Task: estimate the r²SCAN + spin-orbit coupling result for positive charge carriers (holes) in RbBe<sub>2</sub>P<sub>3</sub>O<sub>10</sub> (space group C2/c, #15) (remark: The holes are so heavy that they may hop rather than move in bands, which the calculation assumes).
Answer: Seebeck coefficient at room temperature and a carrier concentration of 1e+18 cm⁻³ 789 μV K⁻¹, Seebeck coefficient at room temperature and a carrier concentration of 1e+19 cm⁻³ 590 μV K⁻¹, Seebeck coefficient at room temperature and a carrier concentration of 1e+20 cm⁻³ 392 μV K⁻¹ and Seebeck coefficient at room temperature and a carrier concentration of 1e+21 cm⁻³ 190 μV K⁻¹

Q: What does r²SCAN + spin-orbit coupling give for negative charge carriers (e⁻) in GeOF<sub>2</sub> (space group Pnna, #52)?
A: The Seebeck coefficient at room temperature and a carrier concentration of 1e+18 cm⁻³ is -433 μV K⁻¹, the Seebeck coefficient at room temperature and a carrier concentration of 1e+19 cm⁻³ is -240 μV K⁻¹ and the Seebeck coefficient at room temperature and a carrier concentration of 1e+20 cm⁻³ is -85 μV K⁻¹.

Q: What does r²SCAN + spin-orbit coupling give for negative charge carriers (e⁻) in ZnSc<sub>2</sub>S<sub>4</sub> (space group Fd-3m, #227) (remark: The undoped crystal's own electrons and holes change the coefficient by 10 μV/K or more up to 10¹⁸ per cm³ at 900 K, and the second set's often at heavier doping and lower temperature too. Those values hang on the gap, and on giving electrons and holes the same relaxation time. r2SCAN usually makes a gap too narrow. HSE06 gives these bands a gap of 1.53 eV)?
A: The Seebeck coefficient at room temperature and a carrier concentration of 1e+18 cm⁻³ is -344 μV K⁻¹, the Seebeck coefficient at room temperature and a carrier concentration of 1e+19 cm⁻³ is -162 μV K⁻¹ and the Seebeck coefficient at room temperature and a carrier concentration of 1e+20 cm⁻³ is -48 μV K⁻¹.

Q: What does HSE06 + spin-orbit coupling give for positive charge carriers (holes) in antiperovskite Sr<sub>3</sub>SbN?
A: The Seebeck coefficient at room temperature and a carrier concentration of 1e+18 cm⁻³ is 387 μV K⁻¹, the Seebeck coefficient at room temperature and a carrier concentration of 1e+19 cm⁻³ is 199 μV K⁻¹, the Seebeck coefficient at room temperature and a carrier concentration of 1e+20 cm⁻³ is 68 μV K⁻¹ and the Seebeck coefficient at room temperature and a carrier concentration of 1e+21 cm⁻³ is 30 μV K⁻¹.

Q: What does HSE06 + spin-orbit coupling give for positive charge carriers (holes) in β-calcium orthosilicate (space group P2<sub>1</sub>/c, #14) (remark: The holes are so heavy that they may hop rather than move in bands, which the calculation assumes)?
A: The Seebeck coefficient at room temperature and a carrier concentration of 1e+18 cm⁻³ is 771 μV K⁻¹, the Seebeck coefficient at room temperature and a carrier concentration of 1e+19 cm⁻³ is 573 μV K⁻¹, the Seebeck coefficient at room temperature and a carrier concentration of 1e+20 cm⁻³ is 375 μV K⁻¹ and the Seebeck coefficient at room temperature and a carrier concentration of 1e+21 cm⁻³ is 184 μV K⁻¹.

Q: What does HSE06 + spin-orbit coupling give for holes in Ba3Al2P4 (space group C2/c)?
A: The Seebeck coefficient at room temperature and a carrier concentration of 1e+18 cm⁻³ is 479 μV K⁻¹, the Seebeck coefficient at room temperature and a carrier concentration of 1e+19 cm⁻³ is 285 μV K⁻¹, the Seebeck coefficient at room temperature and a carrier concentration of 1e+20 cm⁻³ is 123 μV K⁻¹ and the Seebeck coefficient at room temperature and a carrier concentration of 1e+21 cm⁻³ is 43 μV K⁻¹.

Q: What does r²SCAN + spin-orbit coupling give for positive charge carriers (holes) in strontium oxyorthosilicate (Sr<sub>3</sub>SiO<sub>5</sub>) (space group P4/ncc, #130)?
A: The Seebeck coefficient at room temperature and a carrier concentration of 1e+18 cm⁻³ is 784 μV K⁻¹, the Seebeck coefficient at room temperature and a carrier concentration of 1e+19 cm⁻³ is 586 μV K⁻¹, the Seebeck coefficient at room temperature and a carrier concentration of 1e+20 cm⁻³ is 388 μV K⁻¹ and the Seebeck coefficient at room temperature and a carrier concentration of 1e+21 cm⁻³ is 195 μV K⁻¹.

Task: estimate the HSE06 + spin-orbit coupling result for positive charge carriers (holes) in Ba<sub>4</sub>In<sub>6</sub>O<sub>13</sub> (space group Iba2, #45).
Answer: Seebeck coefficient at room temperature and a carrier concentration of 1e+18 cm⁻³ 495 μV K⁻¹, Seebeck coefficient at room temperature and a carrier concentration of 1e+19 cm⁻³ 297 μV K⁻¹, Seebeck coefficient at room temperature and a carrier concentration of 1e+20 cm⁻³ 105 μV K⁻¹ and Seebeck coefficient at room temperature and a carrier concentration of 1e+21 cm⁻³ 13 μV K⁻¹

Task: estimate the r²SCAN + spin-orbit coupling result for positive charge carriers (holes) in potassium tetrahydrogallate (KGaH<sub>4</sub>) (space group Pnma, #62).
Answer: Seebeck coefficient at room temperature and a carrier concentration of 1e+18 cm⁻³ 678 μV K⁻¹, Seebeck coefficient at room temperature and a carrier concentration of 1e+19 cm⁻³ 480 μV K⁻¹, Seebeck coefficient at room temperature and a carrier concentration of 1e+20 cm⁻³ 286 μV K⁻¹ and Seebeck coefficient at room temperature and a carrier concentration of 1e+21 cm⁻³ 119 μV K⁻¹

Task: estimate the r²SCAN + spin-orbit coupling result for positive charge carriers (holes) in Ba<sub>2</sub>SiTe<sub>4</sub> (space group P2<sub>1</sub>/m, #11).
Answer: Seebeck coefficient at room temperature and a carrier concentration of 1e+18 cm⁻³ 446 μV K⁻¹, Seebeck coefficient at room temperature and a carrier concentration of 1e+19 cm⁻³ 255 μV K⁻¹, Seebeck coefficient at room temperature and a carrier concentration of 1e+20 cm⁻³ 105 μV K⁻¹ and Seebeck coefficient at room temperature and a carrier concentration of 1e+21 cm⁻³ 23 μV K⁻¹

Task: estimate the HSE06 + spin-orbit coupling result for negative charge carriers (e⁻) in tellurium(VI) oxide (TeO<sub>3</sub>) (space group Pnma, #62).
Answer: Seebeck coefficient at room temperature and a carrier concentration of 1e+18 cm⁻³ -426 μV K⁻¹, Seebeck coefficient at room temperature and a carrier concentration of 1e+19 cm⁻³ -234 μV K⁻¹ and Seebeck coefficient at room temperature and a carrier concentration of 1e+20 cm⁻³ -82 μV K⁻¹

Q: What does r²SCAN + spin-orbit coupling give for positive charge carriers (holes) in yttrium trinitrate (Y(NO<sub>3</sub>)<sub>3</sub>) (space group P2<sub>1</sub>/c, #14) (remark: The holes are so heavy that they may hop rather than move in bands, which the calculation assumes)?
A: The Seebeck coefficient at room temperature and a carrier concentration of 1e+18 cm⁻³ is 758 μV K⁻¹, the Seebeck coefficient at room temperature and a carrier concentration of 1e+19 cm⁻³ is 559 μV K⁻¹, the Seebeck coefficient at room temperature and a carrier concentration of 1e+20 cm⁻³ is 361 μV K⁻¹ and the Seebeck coefficient at room temperature and a carrier concentration of 1e+21 cm⁻³ is 160 μV K⁻¹.